First-principles data

[r2SCAN] Ta3Mo2Fe (P4/mmm): colour CIELAB (L*) = 79, colour CIELAB (a*) = -1, colour CIELAB (b*) = 2, colour CIELAB (C*) = 3
[r2SCAN] PdZrLi (P4/nmm): colour CIELAB (L*) = 80, colour CIELAB (a*) = -4, colour CIELAB (b*) = -5, colour CIELAB (C*) = 6